Simulation summary

According to PBEsol + Landauer transport, substitutional Mn on the Ru site at the Σ7(321)[-111] symmetric tilt grain boundary in CsCl-type RuAl (solute concentration per unit boundary area: 1.0 nm⁻²) (remark: the same calculation in r2SCAN missed its lab check on pure metals' clean boundaries; what a magnetic solute adds depends strongly on the functional; may not be converged) has a specific resistance for spin-up electrons of 2.01 fΩ m² and a RA of the spin-down channel alone of 2.23 fΩ m². According to HSE06 hybrid DFT, interstitial O in hexagonal La2O3 in P-3m1 (net spin 0 μB at charge 0 and 1 μB at charge -1, in a metastable form at charge 0) (remark: a lower electronic state was found; one charge is never the lowest (negative U); from an extrapolated curve; such values missed their lab check) has a ΔE_rel at q = -1, initial geometry q = 0 of 4.21 eV. At the rev-vdW-DF2 on r2SCAN+rVV10 geometries level, single Re atom on freestanding 1H-phase MoTe2 monolayer with two Te vacancies on opposite faces at nearest sites (remark: the same calculation in r2SCAN+rVV10 missed its lab check; the path didn't fully converge; may not be converged) shows an E_TS (through-sheet penetration, free atom = 0) of -5.47 eV and an energy difference between the penetration transition state and an adatom on the pristine sheet, positive if the transition state is higher of -3.94 eV. According to RPBE, diffusion of the interstitial N along the coincidence interface of Al3Sc(111) with N-terminated WC-type TaN(0001) (matched at 1:4 surface cells, rotated by 0°, TaN strained by -1.6% and -1.6%) (remark: the same calculation in r2SCAN missed its lab check; an idealized interface) has a ΔE_m ([10-1]) of 0.51 eV, a ΔE_m ([-12-1]) of 0.51 eV, a minimum migration barrier over directions, relative to the bulk value of -0.39 eV and a migration barrier in the easiest direction minus the bulk's, plus the segregation energy of -0.68 eV. According to harmonic transition-state theory on optB88-vdW//rev-vdW-DF2, SiHOC(CH3)(CHC(CH3)(O))(a) → SiOC(CH3)(CHC(CH3)(O))(a) + H(a) on CoSi2 (110) with Co/Si termination (remark: the same calculation in rev-vdW-DF2 missed its lab check on barriers) has a decadic logarithm of the forward rate coefficient in s⁻¹ at 200 °C of 8.6, a decadic logarithm of the forward rate coefficient in s⁻¹ at 300 °C of 9.5, a decadic logarithm of the forward rate coefficient in s⁻¹ at 400 °C of 10.1 and a log10(k_rev/s⁻¹) at 300 °C, per site at unit coverages of 12.3. According to r2SCAN on HSE06 geometries, an aluminum–boron defect pair (AlSi–BSi) in 4H-silicon carbide (4H polytype, charge -1, spin 1/2, on the hexagonal site of Si and the quasi-cubic site of Si, about Cs symmetry, nucleus: C with 3 Si at 1.86 Å, with the most spin) (remark: in a test radical the isotropic part was over 25% off the all-electron value) has a ¹³C isotropic hyperfine parameter a_iso of 131 MHz and an axial component b of the carbon-13 hyperfine tensor (A∥ = a + 2b) of 55.6 MHz. At the r2SCAN+rVV10 level, AsH3 on fluorinated monoclinic HfO2(001) with F_br at 7.6 nm⁻² (molecular adsorption, coverage 0.95 nm⁻²) (remark: one of several forms of this termination; the surface is metastable, as it has a lower form) shows a d_min(As_ads-Hf_surf) of 2.94 Å and a largest As-H bond length change, adsorbed minus free molecule of -0.015 Å. At the HSE06 hybrid DFT level, tantalum on the gallium site (TaGa) in GaP (gallium(III) phosphide) (charge 0, spin 1, about Td symmetry, nucleus: Ga with 4 P at 2.35 to 2.37 Å, 3.89 Å from the atom with the most spin, mean of 12 alike) shows a net unpaired spin inside the atomic Voronoi polyhedron of 0.023 electrons, a s-orbital spin population in the atom's PAW sphere of 0.011 electrons and a p-projected spin magnetization within the atom's PAW sphere of 0.013 electrons. At the rev-vdW-DF2 level, the reaction SiIOCH(CH3)2* → SiOCH(CH3)2* + I* on Si/Ti-terminated Ti5Si3(0001) (remark: this method missed its lab check; the program warned about an electronic state) shows a forward barrier E_a,fwd, referenced to the adsorbed reactant of 0.80 eV. According to rev-vdW-DF2, the reaction SiCl* → Cl* + Si* on Si-terminated tetragonal WSi2(112) precovered with 14.5 Si per nm² (cell cross-section 1.24 nm^2) (remark: the surface itself rearranges; the search may have missed a lower arrangement of the layer) has a length of the breaking Si-Cl bond in the transition state of 2.57 Å, a TS imaginary mode frequency with a frozen slab (absolute value) of 52 cm⁻¹, a net Bader charge of the adsorbate at the transition state of -0.62 e and a zero-point energy correction to the forward activation energy of -0.01 eV. At the r2SCAN meta-GGA level, an O atom (bonded to 3 In; 1.58 Å from the defect) at interstitial H (charge +1; as a hydroxyl; nearest metals Ga at 2.3 Å, Ga at 2.6 Å, In at 2.7 Å, Ga at 2.8 Å and In at 3.0 Å) in amorphous indium gallium zinc oxide with an atomic ratio of In:Ga:Zn = 1:2:1 (remark: not checked against measurements; a learned potential made the glass; without the cell's charged background, about 0.2 eV higher per unit of positive charge; with the core hole its sign may differ) shows an O 1s XPS binding energy shift (initial-state approximation) referenced to the mean of all O sites in the defect-free film of -0.33 eV and an initial-state O 1s core-level binding energy shift relative to the same atom in the defect-free structure of 0.59 eV. According to r2SCAN meta-GGA, the (10-10) surface of CdSe in P63mc (wurtzite structure, 18.8 Å slab, relaxed in the 1×1 cell, cut between atomic planes 2.50 Å apart, with Cd and Se outermost on both sides) (remark: may be a surface state) has an E_vac − E_HOMO of 5.95 eV.